Computed values

r2SCAN+rVV10 run on F/Si0.5Ge0.5(100)-(2×1) at a coverage of one F on each dimer atom, etch step (*Ge)(*Si)(*SiF)GeF + F2(g) → (*Si)(*SiF)GeF2 + *GeF (F2 breaking the Ge-Ge back bond), at the Ge that starts bonded to F at 1.75, Si at 2.40, Si at 2.47 and Ge at 2.43 Å, whose 2.43 Å bond breaks, 1.22 nm² cell (remark: one random arrangement of the alloy) finished: change in the cell's outward dipole (after the step, with any gaseous product gone, from the surface before the step) = -0.14 e Å
r2SCAN+rVV10 run on Ge(110), with one H on each top Ge atom, etch step (*Ge)(*GeH)2Ge(NH2) + HF(g) → (*Ge)(*GeH)GeF(NH2) + *GeH2 (HF breaking the Ge-Ge chain bond), 1.36 nm² cell finished: change in the cell's outward dipole (at the transition state, from the surface before the step) = -0.11 e Å, Hirshfeld charge of the reacting F atom (at the transition state) = -0.26 e, Hirshfeld charge of the reacting H atom (at the transition state) = 0.00 e, change in the cell's outward dipole (with the products adsorbed, from the surface before the step) = 0.09 e Å
r2SCAN+rVV10 run on (101)-oriented α-cristobalite SiO2 with 4.9 single surface silanol groups per square nanometer, etch step (*O)SiF3 + HCl(g) + H2O(g) → *OH + H2O(g) + SiClF3(g) (HCl breaking the last Si-O back bond, with H2O as the proton's relay; once the site has reacted with 2 HF), 1.63 nm² cell finished: change in the cell's outward dipole (after the step, with any gaseous product gone, from the surface before the step) = -0.15 e Å
r2SCAN+rVV10 run on β-Si3N4(0001) with 6.0 NH2 and 6.0 NH per nm², etch step (*N)SiF3 + H2S(g) → *NH + SiF3(SH)(g) (H2S breaking the last Si-N back bond; once the site has reacted with 2 HF; the site also has a dative bond), 1.50 nm² cell (remark: other bonds change too; the reference surface relaxed to a lower form) finished: change in the cell's outward dipole (at the transition state, from the surface before the step) = -0.26 e Å, highest occupied level of the slab (after the step, with any gaseous product gone, relative to vacuum) = -4.33 eV, lowest unoccupied level of the slab (after the step, with any gaseous product gone, relative to vacuum) = -0.57 eV, change in the cell's outward dipole (after the step, with any gaseous product gone, from the surface before the step) = 0.55 e Å
r2SCAN+rVV10 run on adsorbate-free AlN(11-20), neutral S atom on N's site, 1.07 nm² cell (remark: the reference has a trapped carrier, so it depends on that one's depth) finished: change in the cell's outward dipole (with S in the top atomic layer, from the slab with S in the fifth atomic layer) = 0.66 e Å, change in the cell's outward dipole (with S in the second atomic layer, from the slab with S in the fifth atomic layer) = 0.55 e Å, change in the cell's outward dipole (with S in the third atomic layer, from the slab with S in the fifth atomic layer) = 0.38 e Å, change in the cell's outward dipole (with S in the fourth atomic layer, from the slab with S in the fifth atomic layer) = 0.17 e Å
r2SCAN+rVV10 run on H-Si(100) surface (2×1, 1 H on each dimer atom), etch step H(g) → H (on the site's neighbour Si), with the surface's Si-Si parted (the first reaction of H• near the Si-Si back bond of (*Si)2(*SiH)SiH; biaxially strained by -2%), 1.14 nm² cell finished: change in the cell's outward dipole (with the products adsorbed, from the surface before the step) = -0.06 e Å